Crystal, Symmetry, System, Method, Remark, Result
monoclinic hafnium(IV) oxide, P2_1/c, "silicon dopant on a hafnium site paired with a tantalum dopant on a hafnium site (Si_Hf–Ta_Hf), ground-state configuration in each charge state", hybrid DFT (HSE06), the supercell may bias an open shell's anisotropy; not checked against measurements, "change in defect formation energy at -1.5% volumetric strain under hydrostatic deformation, charge state 0 -17 meV; change in defect formation energy at +1.5% volumetric strain under hydrostatic deformation, charge state 0 13 meV; ΔE_form (-2% biaxial strain, (001) plane, q = 0) -260 meV; ΔE^f (q = 0, σ ∥ [100], ε = -1%) 16 meV; ΔE^f (q = 0, σ ∥ [100], ε = +1%) -21 meV"
gallium mononitride, -, "boron dopant on a gallium site paired with a calcium dopant on a gallium site (B_Ga–Ca_Ga), charge 0, Cs symmetry, local vibrational mode: the 4th highest of 9, mostly of atoms other than the defect's B", DFT (r2SCAN), may lie within the host's longitudinal optical band, normalized kinetic energy distribution (KED) weight in the mode for a neighboring N atom 1.44 Å away from the defect's B 0.38; mode kinetic energy fraction on N at 1.54 Å from the defect B atom (higher value of 2 such neighbors) 0.16; mode kinetic energy fraction on N at 1.54 Å from the defect B atom (lower value of 2 such neighbors) 0.16; kinetic energy distribution (KED) fraction for one nitrogen atom in the vicinity of the defect 0.08
the gas-phase abstraction Ti(CH3)Cl3 + CH3 → Ti(CH2)Cl3 + CH4, -, -, ωB97M-V//ωB97X-D3(BJ), -, Eckart κ(T) for the highest transition state at T = 100 °C 5.9; Eckart κ(T) for the highest transition state at T = 200 °C 2.9; Eckart κ(T) for the highest transition state at T = 300 °C 2; Eckart κ(T) for the highest transition state at T = 400 °C 1.7
"amorphous mixed oxide of indium, gallium and zinc in the atomic proportions 3:1:1", -, "In atom (bonded to 6 O; to 5 O without the defect; 3.85 Å from the defect) at interstitial H (charge +1; as a hydroxyl; nearest metals In at 2.3 Å, In at 2.6 Å, In at 2.7 Å, In at 2.9 Å and In at 3.3 Å)", LAK on r2SCAN geometries, "such values missed their lab check, which had only other elements; a learned potential made the glass; includes a lasting rearrangement of the glass", quadrupole coupling constant C_Q of ¹¹⁵In -194 MHz
bilayer of GaSe-type GaInTe2 (Te-Ga-In-Te from the bottom) on GaSe-type GaInTe2 (Te-In-Ga-Te from the bottom) midway between AbbA BccB and AbbA CaaC stacking, -, "stacking order: bottom → top, anions: uppercase", DFT (LDA), not checked against measurements, relative stacking energy (AbbA BccB set to zero) 27.44 meV per unit cell; vdW gap d_vdW (atomic plane to atomic plane) 3.371 angstrom
a-InZnO (In:Zn = 1:2), -, "O atom (neighbours In at 2.06 Å (which has 3 O), In at 2.19 Å (6 O), In at 2.20 Å (6 O); 1.71 Å from the defect) at an O vacancy with two H 4.1 and 4.2 Å away (charge 0; as two H on metals; the missing O was bonded to 4 In; the metals nearest to the vacant site are In at 2.3 Å, In at 2.6 Å, In at 2.6 Å, In at 2.8 Å and Zn at 3.0 Å)", r2SCAN ΔSCF, not checked against measurements; a learned potential made the glass, "O 1s chemical shift in binding energy, referenced to the average of all O sites in the defect-free film -0.50 eV"
the first transition state in the aqueous cleavage of the Ge-O bond of Ge(GeH3)2(OH)-OGeH3 (a cluster model of germanium's native oxide) by OH⁻, -, "3 further explicit waters, etchant at 1 mol/L, associative path; at this point: Ge-O forms and H transfer", ωB97M-V/SMD//B3LYP-D4, -, Wiberg bond order (WBO) of the germanium–oxygen bond to the leaving group 0.66; central Ge atomic charge (IAO) 0.90 e; IAO charge on the leaving O -0.93 e; WBI of the forming Ge–O bond 0.12
hydroxylated (111)-oriented slab of bixbyite Y2O3 with 3.1 bridged OH groups per nm², -, "C atom (in C2H5O; bonded to 3 H and C) of reacted EtOH (split into C2H5O (on Y) and H (on O)), coverage 0.52 × 10¹⁴ cm⁻²", r2SCAN ΔSCF on r2SCAN+rVV10 geometries, "its lab check passed, but had no case like this; other products may be lower", "C 1s binding energy (referenced to the vacuum level of the adsorbate-free surface, calibrated to one measured line) 289.05 eV"
"amorphous mixed oxide of indium, gallium and zinc in the atomic proportions 1:4:1", -, "O atom (bonded to 1 Ga and 2 Zn at 1.82 to 2.03 Å), undefected host, quenched structure no. 5", r2SCAN with semicore states, such values missed their lab check; a learned potential made the glass, electric quadrupole coupling constant C_Q of the O-17 nucleus 4.66 MHz
"antipolar orthorhombic (Pbca) ZrO2 with Al on 12.5% of the cation sites and compensating vacancies on 3.12% of the O sites, with the dopants clustered on neighbouring sites", -, unstrained Zr28Al4O62 supercell, DFT (LDA), not checked against measurements, shortest axis of the pseudocubic unit cell 4.942 angstrom; intermediate pseudocubic lattice constant 4.964 angstrom; longest pseudocubic lattice parameter 5.173 angstrom
the reaction CH3CH(CH3)NCHCHNC(CH3)CH3* → CH3CH(CH3)NCHCHNC(CH2)CH3* + H* on Ni/Si-terminated NiSi(010) (axes b < a < c), -, -, RPBE//rev-vdW-DF2, "not checked against measurements; may include a sideways shift of the top layer, which this method favours", "reaction energy E_rxn, non-interacting separate adsorbates -0.55 eV"
O2 on η2-CuAl(001) with mixed Al/Cu termination (cell axes ordered b < c < a), -, -, rev-vdW-DF2, "this method missed its lab check on binding energies; some starts fell apart, so it may be short-lived", harmonic free energy of adsorption at 10 Pa and 200 °C -2.27 eV; harmonic free energy of adsorption at 10 Pa and 300 °C -2.03 eV; harmonic free energy of adsorption at 10 Pa and 400 °C -1.79 eV
reaction MoH2(cyclo[C(CHCH3)CHCHCHCH])(EtCp)* → MoH2(EtCp)* + cyclo[C(CHCH3)CHCHCHCH]* on Mo(110), -, -, harmonic transition-state theory on r2SCAN+rVV10//rev-vdW-DF2, "the same calculation in rev-vdW-DF2 missed its lab check on barriers; an adsorbate's ring lies on the surface, and has nearly left its metal", log10 of the forward rate constant in s⁻¹ at 200 °C 10.2; log10 of the forward rate constant in s⁻¹ at 300 °C 10.7; log10 of the forward rate constant in s⁻¹ at 400 °C 11.1
organosilicate glass (SiCOH) with one methyl group to three Si (modelled as Si30C10O55H30), -, "reaction Si-CH3 + HBr → Si-Br + CH4 of one molecule with one Si-CH3 bond, at one 1.83 Å bond picked as typical, with the attacked Si bonded to 3 O and 1 C, and the leaving C to 3 H and 1 Si at angles of 110°, 110° and 112° to the bond, with the molecule beside it, before it reacts", r2SCAN+rVV10, the glass is a bond-switching model, Bader charge on Si at the site of attack 3.14 e; net Bader charge on the departing C -0.75 e; Bader charge q of the Br from the incoming molecule -0.20 e; Bader charge on the transferred H atom 0.21 e
a-InGaO (In:Ga = 2:1), -, "O atom (bonded to 1 In and 2 Ga; to 2 In and 1 Ga without the defect; 3.95 Å from the defect) at an O vacancy (charge 0; the missing O was bonded to 4 In; nearest metals In at 1.7 Å, In at 1.9 Å, In at 2.3 Å, In at 2.4 Å and Ga at 3.5 Å)", DFT (r2SCAN), "such values missed their lab check; a learned potential made the glass; it may ionize in a larger cell; the sign means little, as η is near 1", electric quadrupole coupling constant C_Q of the O-17 nucleus 4.43 MHz; electric field gradient asymmetry parameter 0.94
"amorphous mixed oxide of indium, gallium and zinc in the atomic proportions 5:1:6", -, "O atom (bonded to 1 Ga and 2 Zn at 1.82 to 1.98 Å), undefected host, quenched structure no. 6", LAK on r2SCAN geometries, such values missed their lab check; a learned potential made the glass, electric quadrupole coupling constant C_Q of the O-17 nucleus 3.73 MHz
tetragonal elemental tantalum, P4_2/mnm, "C at a vacancy trap site, lowest-energy Ta site, thermal-equilibrium vacancies, p(CH4) = p(H2) = 1 bar, no compound formed", RPBE on rescaled r2SCAN geometries, not checked against measurements, "log₁₀ ceq (dissolved C atoms per host atom, T = 100 °C) -34.8; log₁₀ ceq (dissolved C atoms per host atom, T = 400 °C) -17.2; log₁₀ ceq (dissolved C atoms per host atom, T = 800 °C) -8.7"
Cl-terminated Si0.5Ge0.5(100)-(2×1) (one Cl per dimer atom), -, "surface Ge atom (bonded to 3 Si, and to C of the adsorbate; 2.0 Å below the adsorbate-free surface's top heavy atom) beside reacted AlMe2(OiPr) (split into C4H10AlClO (with Cl from the slab, with no bond to the surface) and CH3 (on Ge)), coverage 0.82 × 10¹⁴ cm⁻²", r2SCAN ΔSCF on r2SCAN+rVV10 geometries, "its lab check passed, but had no case like this; one random arrangement of the alloy; a 3p hole stands in for the 3d one; other products may be lower", "Ge 3d5/2 binding energy (referenced to the vacuum level of the adsorbate-free surface, calibrated to one measured line) 35.06 eV; binding energy offset of the germanium 3d5/2 photoemission peak from the substrate's own peak 0.07 eV; initial-state contribution to the substrate-referenced germanium 3d5/2 binding-energy shift -0.12 eV; relaxation contribution to the Ge 3d5/2 chemical shift with respect to the substrate peak 0.19 eV"
"Ir growth on Ir(111) by thermal ALD with successive exposures to (1,5-cyclooctadiene)(cyclopentadienyl)iridium, O2 and CH3OH", -, "doses: 10 Pa for 2 s then 100 Pa for 10 s then 100 Pa for 10 s, with 5 s purges, cod: 1,5-cyclooctadiene", a mean-field microkinetic model on optB88-vdW//rev-vdW-DF2 (worse than guessing on published processes), "this model missed its lab check; the model has no sink for the precursor's carbon, so any that stays limits growth; no growth of Ir, with solid C favoured; that may be false, as this functional puts deposition too far uphill", net Ir atom uptake per ALD cycle at 100 °C 0.00 atoms/nm²; net Ir atom uptake per ALD cycle at 200 °C 0.015 atoms/nm²; net Ir atom uptake per ALD cycle at 300 °C -0.013 atoms/nm²
heavily arsenic-doped β-Ga2O3 (C2/m) with dopants occupying 4.17% of the gallium sites (1.6×10²¹ atoms/cm³), -, "dopants: neutral and periodic, site neighbors: 6 O, lattice: undoped r2SCAN, site symmetry: m, SOC: off", HSE06 on r2SCAN geometries, "not checked against measurements; another form is close in energy, and other methods may prefer it; the conduction band edge is ill-defined", doping-induced energy shift of the bottom level of the split CB edge manifold -2.444 eV; spectral weight of the lowest CBM-derived level 19 %; change in energy on doping of the second-lowest level arising from the conduction band edge splitting 0.359 eV; Bloch spectral weight of the next-to-lowest level of the split CB edge 79 %
O interstitial in amorphous In-Zn-O (In:Zn = 1:5), -, -, HSE06 (relaxed in HSE06), "a learned potential made the glass; not checked against measurements, and a related check on crystals missed", intersite standard deviation of the height of the (0/-1) level above the top of the valence band 0.31 eV
bare W(100) slab, -, "one impact of a neutral 25 eV He atom, impacting along the normal, in-plane distances 1.16 Å and 1.63 Å from two uppermost W atoms, at 0 K", PBEsol on r2SCAN geometries, "not checked against measurements; a longer run might end differently; one trajectory, not a mean", "ΔE_lasting = E(relaxed slab with He) + E(whatever left it, at rest) − E(untouched slab) − E(free He) 5.32 eV"
reaction Co(acac)3* → Co(CH3C(O)CHC(CH2)O)(acac)2* + H* on Si-terminated CoSi2(111) precovered with 5.4 Cl per nm², -, "1.49 nm² cell, acac: acetylacetonate", harmonic transition-state theory on rev-vdW-DF2, "this method missed its lab check on clean surfaces' barriers; any barrier to entering the layer is left out; may be too fast, as any rise to the separated fragments isn't counted", "log10 γ (reaction probability per gas-phase collision with the surface, no blocking by the layer, 300 °C) -6.8"
the reaction Rh(CH2CHCH2)* + O* → Rh* + CH2CH(CH2)O* on Rh(100), -, -, RPBE//rev-vdW-DF2, "the saddle is only one stage's, and another may be higher; DFT didn't follow the whole path", barrier height from the separately adsorbed reactants 1.63 eV